Calculated properties

Calculations on a K dopant on a La site (KLa) (next to 1 Ca, 3 La and 12 Pt) in CaLa3Pt8 [Cm] (sublattice concentration 1/9) with DFT (PBEsol) yield an energy of substitution of 2.4 eV. With SevenNet-0 (machine-learned potential), we obtain for a Ge dopant on a Ga site (GeGa) (site 2 of 5) in Ga5AlAsSb5 [P3m1] (sublattice concentration 1/15) an energy of substitution of 0.6 eV. Calculations on a Rb dopant on a Sr site (RbSr) (6-fold site) in Sr2MoO5 [C2/m] (sublattice concentration 1/8) with r2SCAN meta-GGA yield an energy of substitution of 4.3 eV. Calculations on a Bi dopant on a Ta site (BiTa) (site 3 of 4) in Ta4MoSe10 [Cm] (sublattice concentration 1/12) with r2SCAN meta-GGA (remark: doubtful: it includes the strain energy of another functional's geometry) yield an energy of substitution of 3.9 eV. Calculations on a Si dopant on a Ge site (SiGe) (8-fold site) in Ca5Ge3O [Fmmm] (sublattice concentration 1/12) with r2SCAN meta-GGA yield an energy of substitution of 0.6 eV. With DFT (PBEsol), we obtain for a Si dopant on a C site (SiC) in YMn2Al2C [P4/mmm] (sublattice concentration 1/4) an energy of substitution of -0.3 eV. With DFT (PBEsol), we obtain for a Fe dopant on a vanadium site (Fe_V) in spinel Mg2VO4 (sublattice concentration 1/4) an energy of substitution of 2.4 eV. Calculations on In substituting for Sn in La2Pt3Sn [P63/mmc] (1 in 6) with r2SCAN+SOC (remark: doubtful: it includes the strain energy of another functional's geometry) yield an energy of substitution of 0.5 eV. With BLYP, we obtain for a Fe dopant on an In site (FeIn) (site 1 of 8) in ordered InP0.5As0.5 [Cm] (sublattice concentration 1/16) (remark: doubtful: it includes the strain energy of another functional's geometry) an energy of substitution of 1.4 eV. Calculations on a Li dopant on a Zn site (LiZn) in zinc peroxide [Pa-3] (sublattice concentration 1/16) with DFT (PBEsol) yield an energy of substitution of -0.7 eV. Calculations on a Ta dopant on a Nb site (TaNb) in NbPd3Zn2 [P4/mmm] (sublattice concentration 1/4) with r2SCAN meta-GGA yield an energy of substitution of 0.1 eV. With PET-OMat-S (machine-learned potential), we obtain for Bi substituting for Sn (site 4 of 6) in Sn2GeSi [Pm] (1 in 12) an energy of substitution of 0.6 eV.